Calculated properties

Within DD-PBE0 on HSE06 geometries, Ni on Al's site in wurtzite AlN (P63mc) (charge 0, spin 3/2, about C3v symmetry, nucleus: N with 3 Al at 1.88 Å and 1 Ni at 1.95 Å, 1.95 Å from the atom with the most spin, mean of 4 alike) is found to have a ¹⁴N isotropic hyperfine coupling constant of 8.14 MHz, an axial part b of the ¹⁴N hyperfine interaction (A∥ = a_iso + 2b) of 2.59 MHz, a ¹⁴N NQCC of 1.20 MHz and a ∫(ρ↑ − ρ↓) dV over the atom's Voronoi cell of 0.214 electrons.
A pair made of a Sn dopant on a Ga site and F at an interstitial site in wurtzite GaN (charge +1, spin 1/2, about C1 symmetry, nucleus: N with 4 Ga at 1.93 to 1.96 Å, 2.74 Å from the atom with the most spin) was studied in DD-PBE0 on HSE06 geometries, where its ¹⁴N isotropic hyperfine coupling constant equals 13.5 MHz, its axial part b of the ¹⁴N hyperfine interaction (A∥ = a_iso + 2b) equals 4.51 MHz, its ¹⁴N NQCC equals 0.20 MHz and its ∫(ρ↑ − ρ↓) dV over the atom's Voronoi cell equals 0.083 electrons.
Within DD-PBE0 on HSE06 geometries, a Tc dopant on a Si site in β-Si3N4 (charge +1, spin 1, about Cs symmetry, nucleus: N with 2 Si at 1.73 to 1.75 Å and 1 Tc at 1.88 Å, 1.88 Å from the atom with the most spin, mean of 2 alike) is found to have a ¹⁴N isotropic hyperfine coupling constant of -0.38 MHz, an axial part b of the ¹⁴N hyperfine interaction (A∥ = a_iso + 2b) of 3.12 MHz, a ¹⁴N NQCC of -1.80 MHz and a ∫(ρ↑ − ρ↓) dV over the atom's Voronoi cell of 0.136 electrons.
A pair made of a Be dopant on a B site and a N-on-B antisite defect in h-BN (P63/mmc) (at the measured lattice, charge 0, spin 1/2, about Cs symmetry, nucleus: N with 1 N at 1.34 Å, 1 B at 1.45 Å and 1 Be at 1.59 Å, 1.34 Å from the atom with the most spin) was studied in PBEsol on HSE06 geometries, where its ¹⁴N isotropic hyperfine coupling constant equals -0.28 MHz, its axial part b of the ¹⁴N hyperfine interaction (A∥ = a_iso + 2b) equals 8.77 MHz, its ¹⁴N NQCC equals 5.04 MHz and its ∫(ρ↑ − ρ↓) dV over the atom's Voronoi cell equals 0.165 electrons.
C on N's site next to P on Si's site in Si2N2O (Cmc21) (charge -1, spin 1/2, about C1 symmetry, nucleus: N with 2 Si at 1.72 to 1.73 Å and 1 P at 1.74 Å, 1.74 Å from the atom with the most spin) was studied in PBEsol on HSE06 geometries (remark: this charge is never the stable one), where its ¹⁴N isotropic hyperfine coupling constant equals 26.8 MHz, its axial part b of the ¹⁴N hyperfine interaction (A∥ = a_iso + 2b) equals 1.53 MHz, its ¹⁴N NQCC equals -2.79 MHz and its ∫(ρ↑ − ρ↓) dV over the atom's Voronoi cell equals 0.043 electrons.